Computed values

r²SCAN gives Ge1 Si2 Sn1 (space group P-4m2) a formation energy from the elements of 0.12 eV per atom.
r²SCAN predicts that Cd3 O2 S1 (space group P-3m1) (remark: doubtful: it includes the strain energy of another functional's geometry) has a formation energy from the elements of -0.99 eV per atom.
PBEsol gives N3 Nb1 Ta1 V1 (space group P-6) (remark: doubtful: it includes the strain energy of another functional's geometry) a formation energy from the elements of -1.26 eV per atom.
PET-MAD-S 1.6+D3(BJ) (machine-learned potential) predicts that S5 Se3 W4 (space group Cm) (ordered Cm structure with 45% unlike-atom pairs) has a formation energy from the elements of -0.87 eV per atom.
WC gives S1 Se1 Zn2 (space group R-3m) a formation energy from the elements of -0.48 eV per atom.
MACE-MPA-0 (machine-learned potential) predicts that Hf1 O7 Pb3 Sn1 (space group I4mm) has a formation energy from the elements of -1.94 eV per atom.
SCAN predicts that PbSnSTe (space group Pmm2) (remark: doubtful: it includes the strain energy of another functional's geometry) has a formation energy from the elements of -0.33 eV per atom.
optB88-vdW gives K1 La1 O6 Zr2 (space group P4/mmm) a formation energy from the elements of -3.67 eV per atom.
PBEsol gives C2 Si1 Ti1 (space group P3m1) a formation energy from the elements of -0.09 eV per atom.
rev-vdW-DF2 gives Se1 Te1 Zr1 (space group P6₃mc) a formation energy from the elements of -1.09 eV per atom.
PBEsol predicts that GeV3C3Sn (space group Pmm2) has a formation energy from the elements of 0.49 eV per atom.
SevenNet-l3i5 (machine-learned potential) predicts that Ca1 O6 Sc2 Zr1 (space group R3) has a formation energy from the elements of -3.37 eV per atom.
LDA predicts that Cd1 Hg1 S8 Tm4 (space group F-43m) has a formation energy from the elements of -1.49 eV per atom.
optB88-vdW gives Mo1 Re1 S4 (space group Cm) (remark: doubtful: it includes the strain energy of another functional's geometry) a formation energy from the elements of -0.77 eV per atom.
PBEsol gives Pb2ZrHfO6 (space group P4mm) a formation energy from the elements of -2.61 eV per atom.
PBE gives Al1 In1 Sb2 (space group Pmm2) a formation energy from the elements of 0.07 eV per atom.
PET-MAD-S 1.6 (machine-learned potential) gives Bi1 Ge2 S8 Sb3 (space group C222) a formation energy from the elements of -0.18 eV per atom.
r²SCAN gives Cd4 S2 Se1 Te1 (space group Amm2) a formation energy from the elements of -0.69 eV per atom.
LDA predicts that Co1 F6 K2 Pd1 (space group P4/mmm) (remark: doubtful: it includes the strain energy of another functional's geometry) has a formation energy from the elements of -2.11 eV per atom.
SevenNet-0 (machine-learned potential) predicts that Ag2 Al1 O4 Sc1 (space group P-3m1) has a formation energy from the elements of -2.10 eV per atom.
PBEsol gives a sheet of Hg3Pb2SiCl18 a formation energy from the elements of -0.74 eV per atom.
SCAN predicts that Ge1 N2 O1 Si1 (space group Cm) (remark: doubtful: it includes the strain energy of another functional's geometry) has a formation energy from the elements of -1.25 eV per atom.
PBE gives a 2D sheet of Se6 Sn2 Zr1 a formation energy from the elements of -0.63 eV per atom.
SCAN gives Mo1 S4 Zr1 (space group Cmmm) (remark: doubtful: it includes the strain energy of another functional's geometry) a formation energy from the elements of -1.01 eV per atom.